First-principles data

Crystal & Symmetry & Theory & Result \\
\hline
Cs$_2$Th$_3$Te$_6$ & C2/m & DFT (r2SCAN) & logarithmic mean energy of the phonons that couple in r2SCAN 4.5 meV; London penetration depth without defects in r2SCAN 138 nm; coherence length without defects in r2SCAN 68 nm; spread of the superconducting gap over the Fermi surface in r2SCAN 36 %; product of λ and the phonons' mean square energy in r2SCAN 44 meV² \\
ScTi2N2 & Immm & DFT (r2SCAN) & logarithmic mean energy of the phonons that couple in r2SCAN 38.4 meV; London penetration depth without defects in r2SCAN 61 nm; coherence length without defects in r2SCAN 86 nm; spread of the superconducting gap over the Fermi surface in r2SCAN 109 %; product of λ and the phonons' mean square energy in r2SCAN 1069 meV² \\
V$_8$Sn & I4/mmm & DFT (r2SCAN) & logarithmic mean energy of the phonons that couple in r2SCAN 19.5 meV; London penetration depth without defects in r2SCAN 82 nm; coherence length without defects in r2SCAN 11 nm; spread of the superconducting gap over the Fermi surface in r2SCAN 35 %; product of λ and the phonons' mean square energy in r2SCAN 516 meV² \\
Hf$_2$GaSb$_3$ & P$\bar{4}$m2 & DFT (r2SCAN) & logarithmic mean energy of the phonons that couple in r2SCAN 13.3 meV; London penetration depth without defects in r2SCAN 57 nm; coherence length without defects in r2SCAN 1541 nm; product of λ and the phonons' mean square energy in r2SCAN 91 meV² \\